Calculated properties

At the HSEsol level, the (010) surface of MgCdO2 (Pmmn) (4.5 Å film) shows a CBM depth below vacuum of 3.13 eV.
At the PBEsol level, a RbK5P2(11-20) slab (P3m1, trigonal) (film thickness 11.3 Å) shows a CBM depth below vacuum of 2.21 eV.